Simulation summary

Calculations on rhombohedral Zr2HfO6 (R-3m, no. 166) with r²SCAN yield a net moment of 0.00 μB/atom. Calculations on WMn2Al2Si4 (I4/mmm) with r²SCAN yield a shear modulus of 163 GPa and a Young's modulus of 382 GPa. Calculations on orthorhombic HfNi2O4 (Cmmm, no. 65) with r²SCAN+U yield a density of 7.56 g/cm³ and an energy above competing phases of 243 meV/atom. Calculations on orthorhombic TaSr2P2 (Pmmn, no. 59) with r²SCAN yield an energy of formation of -1.00 eV/atom.